Calculated properties

Task: estimate the HSE06 result for the point defect Ga_Zn (next to 10 Zn) in Zn11NiMg in P-1, triclinic (1 in 22).
Answer: substitutional energy 0.24 eV

Q: What does MS-B86bl give for the point defect Zn_Au (next to 3 Au and 4 In) in Bi3In4Au3 in P3m1, trigonal (1 in 9) (remark: doubtful: it includes the strain energy of another functional's geometry)?
A: The substitutional energy is 0.24 eV.